Calculated properties

Calculations on AlIn<sub>3</sub>N<sub>3</sub>As (Pm) (keeping the In<sub>3</sub>AlN<sub>3</sub>P lattice) with vdW-DF2 yield a density of states within about 0.2 eV of the Fermi energy of 0.098 states/eV per atom.

With r2SCAN meta-GGA, we obtain for Au<sub>3</sub>Ca (I4/mmm) a density of states within about 0.2 eV of the Fermi energy of 0.317 states/eV per atom and a mean carrier speed at the Fermi energy of 9.675 10⁵ m/s.

With r2SCAN meta-GGA, we obtain for L12 Co<sub>3</sub>Nb (Pm-3m) a density of states within about 0.2 eV of the Fermi energy of 0.837 states/eV per atom and a mean carrier speed at the Fermi energy of 2.905 10⁵ m/s.

With DFT (PBEsol), we obtain for ordered TiSi<sub>0.5</sub>Ge<sub>0.5</sub> (C2/m) a density of states within about 0.2 eV of the Fermi energy of 0.592 states/eV per atom and a mean carrier speed at the Fermi energy of 3.707 10⁵ m/s.

Calculations on Co<sub>2</sub>SrAs<sub>2</sub> (I4/mmm) with DFT (PBE) yield a density of states within about 0.2 eV of the Fermi energy of 0.658 states/eV per atom, a spin polarization around the Fermi energy of 26.04 % and a largest on-site spin moment of 0.507 Bohr magnetons.

Calculations on Sn<sub>2</sub>Au<sub>2</sub>CuAg<sub>3</sub> (Amm2) with DFT (PBEsol) yield a density of states within about 0.2 eV of the Fermi energy of 0.267 states/eV per atom.

Calculations on Cd2Bi (P6/mmm) with r2SCAN meta-GGA (remark: doubtful) yield a density of states within about 0.2 eV of the Fermi energy of 0.433 states/eV per atom.

With RPBE, we obtain for FeYSi (P4/nmm) a density of states within about 0.2 eV of the Fermi energy of 0.968 states/eV per atom.